Computed values

Compound, Case, Method, Remark, Result
"near-interface V_O, SiO₂ on Si-strained Si₀.₇₅Ge₀.₂₅(110)", "site in the amorphous SiO₂ film, 5.5 Å off interface 2, CN = 2 (Si)", HISS, one site in one model; one charge is only metastable; not converged with the cell's size; the same calculation in HSE06 missed its lab check, +2/+1 trap level above the Si₀.₇₅Ge₀.₂₅ valence band edge -0.40 eV; +2/0 trap level above the Si₀.₇₅Ge₀.₂₅ valence band edge -0.90 eV
the asymmetric 58° grain boundary (5 -7 2 11)/(5 -3 -2 -1) in hcp Ru, -, DFT-r2SCAN, -, "excess volume per unit interface area 0.31 Å; min. Ru-Ru interatomic distance, d_min 2.27 Å"
the aqueous oxidation of the Ge-H bond of Ge(SiH3)3-H (a cluster model of SiGe) by HO2⁻, "3 further explicit waters, etchant at 1 mol/L, one-step oxidation", ωB97M-V/C-PCM//B3LYP-D4, "this method missed its lab check; probably too high, as this functional overestimates saddles with a long O-O bond", transition-state free energy relative to infinitely separated reactants at 25 °C (Ge–O and H–O bonds form as Ge–H and O–O bonds break) 132.1 kJ/mol
the reaction Al(acac)* → Al* + acac* on Mo(111), acac: acetylacetonate, r2SCAN+rVV10//rev-vdW-DF2, this method puts whole depositions too far uphill, ΔE_rxn (species adsorbed separately) -0.19 eV